First-principles data

Ca$_3$(BO$_3$)As (space group #167) was studied in the Wannier-Mott model (on r2SCAN's masses and permittivity), where its a$_{exc}$ (Wannier-Mott) equals 4.1 Å and its excitonic binding energy E$_B$ from the Mott–Wannier model equals 0.376 eV.
Within r²SCAN, beta-Ti3Au (space group Pm-3n) is found to have a formation energy of -0.4 eV/atom.
Pt$_2$TiGa (space group #194) (element: Ga) was studied in r2SCAN+rVV10 with spin-orbit coupling, where its electric field gradient V$_{zz}$ at the Ga site equals 11.49 10²¹ V/m², its field-gradient asymmetry (V$_{xx}$ − V$_{yy}$)/V$_{zz}$ at the Ga nucleus equals 0.00, its ⁶⁹Ga quadrupole coupling constant equals 47.53 MHz and its pure quadrupole resonance frequency of ⁶⁹Ga equals 23.76 MHz.
BaAuIn$_3$ (space group #107) was studied in r2SCAN+rVV10, where its transport spin polarization (negative if minority spins dominate) equals 0.0 %, its root mean square Fermi velocity equals 8.75 10⁵ m/s, its minimum directional plasma frequency equals 4.64 eV, its bulk resistivity times mean free path, ρ$_{0λ}$ equals 16.1 10⁻¹⁶ Ω m², its ρ$_{0λ}$ along the optimal transport axis equals 14.2 10⁻¹⁶ Ω m² and its ρ$_{0λ}$ along the worst transport axis equals 21.7 10⁻¹⁶ Ω m².
Within r2SCAN, of the electrons alone, PbICl (space group #129) is found to have an optical birefringence of 0.098 and a RI of 2.570.
As measured, CsSnCl3 (monoclinic, P21/c) has a density of 3.45 g/cm³ (single crystal, directly measured density). cubic CsSnCl$_3$ was studied in r²SCAN, where its ρ equals 3.45 g/cm^3, its decomposition energy (negative if stable) equals 27 meV per atom and its atomization energy per atom equals 3.20 eV/atom.
Ruddlesden-Popper Ba$_2$SnO$_4$ was studied in r²SCAN (remark: without LO-TO splitting), where its top zone-centre optical mode equals 604 cm^-1.
ZrAl$_4$C$_4$ (space group #164) was studied in r²SCAN, where its formation energy equals -0.4 eV/atom.